DFT results

| crystal | symmetry | case | theory | remark | critical engineering strain ε<sub>c</sub> at peak tensile stress [%] |
|---|---|---|---|---|---|
| Ni<sub>3</sub>Si | Pm-3m | L12-ordered, fully relaxed [110] tensile test | RPBE | not checked against measurements; in r2SCAN an instability sets in before the peak | 10 |
| Al<sub>3</sub>Ni | Pnma | Fe3C type, c < a < b setting, pulled along [100] with all other stress components zero | DFT-PBEsol | not checked against measurements | 12.5 |
| Si2N2O | Cmc21 | sinoite structure, axes c < b < a, in tension along [010], other stresses relaxed | DFT (r2SCAN) | not checked against measurements | 30 |
| HfS<sub>2</sub> | P-3m1 | 1T phase, [0001] uniaxial tensile loading, remaining stresses relaxed to zero | optB88-vdW | not checked against measurements | 12.5 |
| PdCu | Pm-3m | stretched along [111], otherwise unconstrained | DFT-PBEsol | not checked against measurements; in r2SCAN an instability sets in before the peak | 20 |
| Ru | Fm-3m | stretched along [110], otherwise unconstrained | DFT (r2SCAN) | not checked against measurements; in r2SCAN an instability sets in before the peak | 15 |
| Be | P6<sub>3</sub>/mmc | stretched along [2-1-10], otherwise unconstrained | RPBE | not checked against measurements | 13.7 |
| Co | P6<sub>3</sub>/mmc | stretched along [0001], otherwise unconstrained | DFT (r2SCAN) | not checked against measurements; this functional wrongly puts hcp cobalt above fcc, which may make its peak early; in PBEsol an instability sets in before the peak | 30 |
| TaC | Fm-3m | stretched along [111], otherwise unconstrained | DFT (r2SCAN) | not checked against measurements; in r2SCAN an instability sets in before the peak | 30 |
| AlCo | Pm-3m | stretched along [221], otherwise unconstrained | DFT-PBEsol | not checked against measurements; in r2SCAN an instability sets in before the peak | 22.5 |
| Al<sub>3</sub>Nb | I4/mmm | D0₂₂, ideal tension in [001], relaxed transverse and shear stresses | RPBE | not checked against measurements; in r2SCAN an instability sets in before the peak | 25 |
| AlTi | P4/mmm | L1₀, uniaxial tension along [110], other stresses relaxed | DFT (r2SCAN) | not checked against measurements; in r2SCAN an instability sets in before the peak | 13.9 |
| InAs | F-43m | stretched along [211], otherwise unconstrained | DFT-PBEsol | not checked against measurements | 21.3 |
| W | Pm-3n | A15 crystal, stretched in the [111] direction, cell otherwise free to relax | DFT-PBEsol | not checked against measurements; the structure may change to another form before the highest stress; the functionals may not fail in the same way | 35 |
| IrSi | Pnma | MnP-type structure, axes b < a < c, in tension along [100], other stresses relaxed | DFT (r2SCAN) | not checked against measurements | 5.6 |
| Sb2Te3 | R-3m | tetradymite structure, in tension along [10-10], other stresses relaxed | r2SCAN+rVV10 | not checked against measurements; in r2SCAN+rVV10 an instability sets in before the peak | 23.5 |
| Pd | Fm-3m | stretched along [100], otherwise unconstrained | DFT-PBEsol | not checked against measurements; in r2SCAN an instability sets in before the peak | 37.5 |
| CdS | F-43m | stretched along [110], otherwise unconstrained | DFT (r2SCAN) | not checked against measurements | 17.5 |
| NbC | Fm-3m | stretched along [110], otherwise unconstrained | RPBE | not checked against measurements; in r2SCAN an instability sets in before the peak | 37.5 |